Calculated properties

[RPBE] OH on Ir(111) precovered with 0.25 ML O in fcc sites, (2×2) cell, coverage 0.98 × 10¹⁴ cm⁻², molecular state: shortest interfacial O-Ir bond, adsorbate O to substrate Ir = 1.98 Å